DFT results

crystal  space group  case  method  remark  vertical emission energy for radiative capture of an electron by the defect in charge state 0 [eV]  vertical optical transition energy for electron ionization at q = -1 [eV]  vertical emission energy for recombination of a valence band hole with the defect in charge state -1 [eV]  vertical photoionisation energy for hole release from charge state 0 [eV]
diamond-cubic Ge  Fd-3m  B on Ge's site next to a vacancy of Ge, net spin 1 μB at charge 0 and 0 μB at charge -1  HISS  the spin is unsure; a lower electronic state was found; the pair isn't bound at some charges; such values missed their lab check  0.46  0.88  0.18  0.60